Simulation summary

Task: estimate the r²SCAN result for an In atom (bonded to 5 O; 3.13 Å from the defect) at an O vacancy (charge +2; the missing O was bonded to 3 Ga; nearest metals Ga at 1.8 Å, Ga at 2.1 Å, Ga at 2.8 Å, In at 3.1 Å and Ga at 3.5 Å) in amorphous In-Ga-O with In:Ga = 1:2 (remark: such values missed their lab check, which had only other elements; a learned potential made the glass).
Answer: quadrupole coupling constant C_Q of ¹¹⁵In 341 MHz and asymmetry ηQ of the quadrupole coupling tensor 0.77

Q: What does LAK on r2SCAN geometries give for an In atom (bonded to 7 O at 2.11 to 2.46 Å) in amorphous In-Ga-O with In:Ga = 2:1 (defect-free, melt-quenched sample 5) (remark: such values missed their lab check, which had only other elements; a learned potential made the glass)?
A: The quadrupole coupling constant C_Q of ¹¹⁵In is 122 MHz.